Simulation summary

LDA run on O₃PbS₃Sb₂ [Cm], point defect V(O) (q = 0) (site 1 of 2), 27-atom cell, from the pure elements (remark: doubtful: it includes the strain energy of another functional's geometry) finished: formation energy = 3.12 eV
PBE+D4 run on Cd₃SeTe₂ [P3m1], point defect V(Te) (q = 0) (site 1 of 4), 36-atom cell, from the pure elements (remark: doubtful: it includes the strain energy of another functional's geometry) finished: formation energy = 2.24 eV
r²SCAN+rVV10 run on C₆Hf₅Nb [P3̄m1], point defect V(Hf) (q = 0) (site 3 of 3), 48-atom cell, from the pure elements finished: formation energy = 8.65 eV
PET-OMAD-S (machine-learned potential) run on BaGaPtZn [R3m], point defect Ga(Pt) (q = 0), 32-atom cell, from the pure elements finished: formation energy = 1.13 eV
r2SCAN run on AlRe₂ [I4/mmm], point defect Al(Re) (q = 0), 27-atom cell, Al-rich (remark: doubtful: it includes the strain energy of another functional's geometry) finished: formation energy = 0.91 eV
PET-OMAD-S (machine-learned potential) run on GeSi₄Sn [P1̄], point defect Si(Ge) (q = 0), 36-atom cell, from the pure elements finished: formation energy = 0.03 eV
LDA run on C₂CoN₂S₂ [C2/m], point defect C(Co) (q = 0), 28-atom cell, from the pure elements (remark: doubtful: it includes the strain energy of another functional's geometry) finished: formation energy = 4.84 eV
PET-OMat-S (machine-learned potential) run on CHf₂N₂Ti [P3m1], point defect V(C) (q = 0), 24-atom cell, from the pure elements finished: formation energy = 1.68 eV
SevenNet-0 (machine-learned potential) run on Ge₄N₈SiSn [C2/m], point defect V(N) (q = 0) (next to 3 Ge and 1 Si), 28-atom cell, from the pure elements finished: formation energy = 1.58 eV
PBE run on InAlS3 [R-3], neutral In vacancy, 30-atom cell, from the pure elements finished: formation energy = 4.75 eV
revTPSS run on AlAs₃Ga₂ [Imm2], point defect V(Ga) (q = 0), 30-atom cell, from the pure elements (remark: doubtful: it includes the strain energy of another functional's geometry) finished: formation energy = 3.69 eV
PET-OMAD-S (machine-learned potential) run on Ga3PAsSb [Imm2], neutral As vacancy, 30-atom cell, from the pure elements finished: formation energy = 2.89 eV
PBE run on BaHfSbBi [R3m], neutral Sb vacancy, 28-atom cell, from the pure elements finished: formation energy = 2.80 eV
PET-OMat-S+D3(BJ) (machine-learned potential) run on As₂In₅NP₂ [Cm], point defect V(In) (q = 0) (site 2 of 5), 30-atom cell, from the pure elements finished: formation energy = 3.02 eV
PBEsol run on CN₄Ti₅ [C2/m], point defect V(N) (q = 0) (site 1 of 2), 30-atom cell, from the pure elements finished: formation energy = 2.81 eV
PBE run on Ag₃Cu₃Sn₂ [Pmm2], point defect V(Sn) (q = 0) (site 1 of 2), under -0.75% of biaxial strain in the (100) plane (on the ordered crystal's own axes), 32-atom cell, from the pure elements (remark: doubtful: it includes the strain energy of another functional's geometry) finished: formation energy = 0.65 eV
PBE run on Mg₂O₁₂PbS₃ [P6₃/m], point defect V(Mg) (q = 0), 36-atom cell, from the pure elements (remark: doubtful) finished: formation energy = 8.25 eV
SevenNet-l3i5 (machine-learned potential) run on Pb₃STe₂ [I4/mmm], point defect V(Pb) (q = 0) (next to 4 S and 2 Te), 30-atom cell, from the pure elements finished: formation energy = 0.46 eV
MACE-MPA-0 (machine-learned potential) run on ordered NiP₀.₅As₀.₅ [P3m1], point defect Niᵢ (q = 0), 36-atom cell, from the pure elements finished: formation energy = 0.37 eV
r2SCAN run on AlGaLi₂O₄ [C2/m], point defect V(Al) (q = 0), 32-atom cell, from the pure elements (remark: doubtful: it includes the strain energy of another functional's geometry) finished: formation energy = 12.51 eV
r2SCAN run on C49 hafnium disilicide [Cmcm], point defect V(Si) (q = 0) (next to 4 Hf and 4 Si), 30-atom cell, Hf-rich finished: formation energy = 0.66 eV
r2SCAN run on CdInSc₆ [P6̄m2], point defect Cᵢ (q = 0), 24-atom cell, from the pure elements (remark: doubtful: it includes the strain energy of another functional's geometry) finished: formation energy = -2.37 eV
LDA run on AlAs₂In₂Sb [P3m1], point defect V(Sb) (q = 0), 24-atom cell, from the pure elements (remark: doubtful: it includes the strain energy of another functional's geometry) finished: formation energy = 1.94 eV
PET-OMat-S (machine-learned potential) run on ZrTa2C3 [P-3m1], neutral Zr vacancy, 24-atom cell, from the pure elements finished: formation energy = 5.62 eV